Calculated properties

When the (11-20) face of InBPSb (space group P3m1, trigonal) (film thickness 3.9 Å) is calculated with HSE06@PBE, the electron affinity is 4.01 eV.